Task: estimate the r2SCAN result for RbBeUS4 [P21/m].
Answer: enthalpy of formation -1.46 eV/atom

Q: What does r2SCAN give for Ba6PdAg [R-3]?
A: The modulus of rigidity (G) is 6.2 GPa, the E-modulus is 15.8 GPa, the lateral contraction ratio ν is 0.28, the crystallographic density Dx is 4.01 g/cm3, the bulk modulus (K) is 12.1 GPa and the universal anisotropy is 0.48.

Task: estimate the r2SCAN result for Ba2Cu3 [R-3m].
Answer: volume per atom 28.7 Å³ per atom

Q: What does r²SCAN+rVV10 give for Ta2PtTe6 [C2/m]?
A: The real dielectric function ε1(633 nm) is 10 and the imaginary permittivity ε″ at 633 nm is 11.

Task: estimate the r²SCAN+rVV10 result for NaZn2AlSe4 [I-42m].
Answer: Zn NQCC (absolute value) 6.69 MHz, position of the highest-frequency peak in the zinc NQR spectrum 2.01 MHz, EFG tensor eigenvalue Vzz for Al -0.66 ×10²¹ V/m², ηQ(Al) 0.00, Al NQCC (absolute value) 2.35 MHz and position of the highest-frequency peak in the aluminum NQR spectrum 0.704 MHz

Q: What does r2SCAN give for LaAl7 [Fm-3m]?
A: The bare plasma frequency ωpl is 6.72 eV, the root-mean-square Fermi velocity is 7.43 ×10⁵ m/s and the resistivity–mean free path product (ρλ) is 9.45 ×10⁻¹⁶ Ω m².

Q: What does r2SCAN give for CaH2P2O7 [C2/c]?
A: The splitting of the top two valence bands is 0.00 eV.

Q: What does r2SCAN give for MnCo [Imma]?
A: The modulus of rigidity (G) is 84.2 GPa, the E-modulus is 210 GPa, the lateral contraction ratio ν is 0.25, the crystallographic density Dx is 7.63 g/cm3, the bulk modulus (K) is 139 GPa and the universal anisotropy is 0.90.

Task: estimate the r²SCAN+rVV10 shifted to the HSE06 gap result for K3DySc2Te6 [C2/m].
Answer: refractive index n for 589 nm light polarised normal to (001) 2.64, RI at 589 nm (along b) 3.11 and n (E ∥ a, λ = 589 nm) 3.11

Task: estimate the r²SCAN+rVV10 result for KInGa2I4 [P2/m].
Answer: electron DOS mass mde 0.36 m_e, effective density of states for electrons at T = 300 K 5.4e+18 cm^-3, ΔE to next CB 0.16 eV, hole effective mass mh* 0.27 m_e, valence band DOS mass 0.36 m_e and effective density of states for holes at T = 300 K 5.4e+18 cm^-3

Task: estimate the r2SCAN result for Ca2Pt2Al [C2/c].
Answer: elastic stiffness C11 153 GPa, elastic stiffness C12 59.7 GPa, elastic stiffness C13 66.1 GPa, elastic stiffness C22 115 GPa, elastic stiffness C23 53.2 GPa and elastic stiffness C33 141 GPa

Task: estimate the r2SCAN result for YTiAs [P4/nmm].
Answer: σ_abs/V for a small spherical nanoparticle in water at λ = 400–700 nm 16 μm²/μm³ and σ_abs/V for a small spherical nanoparticle in water at λ = 700–1350 nm 7.0 μm²/μm³